formula  space group  method  result  measured
Mg4Rh3Zn  I4/mmm  r²SCAN  ρ_calc 6.48 g/cm^3; energy relative to the most stable decomposition products 15 meV atom⁻¹; cohesive energy 3.53 eV per atom; electronic DOS g(E_F) 0.26 per eV per atom  -
rock-salt PbSe  -  r2SCAN+rVV10  ρ_calc 8.21 g/cm^3; energy relative to the most stable decomposition products -358 meV atom⁻¹; cohesive energy 3.57 eV per atom  density = 8.15 g/cm³ (cubic), cohesive energy = 523 kJ/mol (heats of formation)
FeCo6Ge3  P2_1/m  r²SCAN  ρ_calc 8.89 g/cm^3; energy relative to the most stable decomposition products 123 meV atom⁻¹; cohesive energy 4.47 eV per atom; electronic DOS g(E_F) 0.39 per eV per atom  -
InAs2Se6  C2/c  r²SCAN  ρ_calc 4.13 g/cm^3; energy relative to the most stable decomposition products 88 meV atom⁻¹; cohesive energy 2.77 eV per atom; electronic DOS g(E_F) 0.00 per eV per atom  -
KCuSe  P6_3/mmc  r²SCAN  ρ_calc 4.18 g/cm^3; energy relative to the most stable decomposition products 13 meV atom⁻¹; cohesive energy 3.23 eV per atom  -
NbCrSi  P-62m  PBEsol  ρ_calc 7.00 g/cm^3; energy relative to the most stable decomposition products 31 meV atom⁻¹; electronic DOS g(E_F) 0.55 per eV per atom  density = 6.6 g/cm³ (Fe2P type, direct density measurement)
Tb2PbO  P4/nmm  vdW-DF-cx  ρ_calc 10.17 g/cm^3; energy relative to the most stable decomposition products -9 meV atom⁻¹; electronic DOS g(E_F) 0.24 per eV per atom  -
Fe2WO6  P42/mnm  r²SCAN  ρ_calc 6.81 g/cm^3; energy relative to the most stable decomposition products 30 meV atom⁻¹; cohesive energy 5.75 eV per atom  -
hexagonal Pd2As  -  r²SCAN  ρ_calc 10.18 g/cm^3; energy relative to the most stable decomposition products 14 meV atom⁻¹; cohesive energy 4.05 eV per atom; electronic DOS g(E_F) 0.54 per eV per atom  density = 10.33 g/cm³ (β, Fe2P type (C22), directly measured density)
In3AsTe2  Immm  r²SCAN  ρ_calc 6.78 g/cm^3; cohesive energy 2.76 eV per atom; electronic DOS g(E_F) 0.28 per eV per atom  -
PbZnIn2O6  R3  r²SCAN  ρ_calc 7.91 g/cm^3; energy relative to the most stable decomposition products 32 meV atom⁻¹; cohesive energy 4.10 eV per atom  -
AgMnBr4  P2_1/c  r2SCAN+rVV10  ρ_calc 5.01 g/cm^3; energy relative to the most stable decomposition products 21 meV atom⁻¹; cohesive energy 2.83 eV per atom  -
Na2Bi  Immm  r²SCAN  ρ_calc 5.04 g/cm^3; energy relative to the most stable decomposition products 20 meV atom⁻¹; cohesive energy 1.93 eV per atom; electronic DOS g(E_F) 0.18 per eV per atom  -
Ba4Mn3TiO12  R-3m  r²SCAN  ρ_calc 6.18 g/cm^3; energy relative to the most stable decomposition products -4 meV atom⁻¹; cohesive energy 5.66 eV per atom  -
HgRh2S4  Fd-3m  r²SCAN  ρ_calc 6.67 g/cm^3; energy relative to the most stable decomposition products -26 meV atom⁻¹; cohesive energy 3.85 eV per atom  -
HfNi2ZnAl4  I4/mmm  r²SCAN  ρ_calc 6.86 g/cm^3; energy relative to the most stable decomposition products 41 meV atom⁻¹; cohesive energy 4.47 eV per atom; electronic DOS g(E_F) 0.38 per eV per atom  -
Bi4MgTe7  P-3m1  optB86b-vdW  ρ_calc 7.28 g/cm^3; energy relative to the most stable decomposition products 0 meV atom⁻¹  -
YSc2Mg2  I4/mmm  PBEsol  ρ_calc 3.08 g/cm^3; energy relative to the most stable decomposition products 34 meV atom⁻¹; electronic DOS g(E_F) 1.61 per eV per atom  -
ScNi4As2  P4_2/mnm  r²SCAN  ρ_calc 7.75 g/cm^3; energy relative to the most stable decomposition products -19 meV atom⁻¹; cohesive energy 4.66 eV per atom; electronic DOS g(E_F) 0.63 per eV per atom  -
Co3Ga2  P4/mmm  r²SCAN  ρ_calc 9.06 g/cm^3; energy relative to the most stable decomposition products 18 meV atom⁻¹; cohesive energy 4.08 eV per atom; electronic DOS g(E_F) 0.51 per eV per atom  -
KCaAsTe3  P2_1/c  r2SCAN+rVV10  ρ_calc 4.45 g/cm^3; energy relative to the most stable decomposition products 77 meV atom⁻¹; cohesive energy 3.20 eV per atom  -
Sc3AsS  Pnma  r²SCAN  ρ_calc 4.20 g/cm^3; energy relative to the most stable decomposition products 11 meV atom⁻¹; cohesive energy 5.08 eV per atom; electronic DOS g(E_F) 0.72 per eV per atom  -
La3B2N5  P2_1/c  r²SCAN  ρ_calc 6.16 g/cm^3; energy relative to the most stable decomposition products -15 meV atom⁻¹; cohesive energy 6.39 eV per atom  La3B2N5 (monoclinic): density = 6.162 g/cm³ (X-ray density)
CoRu3In  Cm  r²SCAN  ρ_calc 11.01 g/cm^3; energy relative to the most stable decomposition products 300 meV atom⁻¹; cohesive energy 4.97 eV per atom; electronic DOS g(E_F) 0.92 per eV per atom  -